formula & symmetry & system & functional & calculated energy gap [eV] \\
\hline
rhombohedral NOY$_2$ & R$\bar{3}$m, No. 166 & - & DFT-PBEsol & 0.00 \\
NaLuS2 & R-3m & +3% biaxial strain in the (0001) plane & DFT-HSE06 & 3.44 \\
orthorhombic FeMn$_2$Pd & Pmm2, No. 25 & 4 GPa & DFT-HSE06 & 0.00 \\
trigonal At$_3$CsRb$_2$ & P$\bar{3}$m1, No. 164 & (0001) plane strained biaxially by +0.5% & DFT-HSE06 & 3.91 \\
trigonal Al$_2$B$_2$La & P$\bar{3}$m1, No. 164 & lattice fixed to that of LaAl$_2$C$_2$ & DFT-HSE06 & 0.00 \\
rhombohedral InLu$_2$N$_5$Sc$_2$ & R3m, No. 160 & - & r²SCAN+D3(BJ) & 0.76 \\
hexagonal ordered Ti$_3$In$_{0.5}$Ga$_{0.5}$ & P$\bar{6}$m2, No. 187 & lattice fixed to that of Ti$_6$InBi & SCAN+rVV10 & 0.00 \\
Cs$_{2}$KRbAg$_{2}$Sb$_{2}$ & Pm & - & r²SCANh & 1.96 \\